| Crystal | Symmetry | Theory | Elastic stiffness c33 [GPa] | Elastic stiffness c44 [GPa] | Poisson's ratio from the Hill-averaged bulk and shear moduli | Longitudinal acoustic velocity (polycrystalline average) [km/s] | Transverse sound velocity vt of the polycrystalline aggregate [km/s] | Debye temperature derived from elastic moduli [K] |
|---|---|---|---|---|---|---|---|---|
| Sr4Zn | #139 | HSE06 | 25.35 | 9.54 | 0.244 | 2.985 | 1.736 | 160.3 |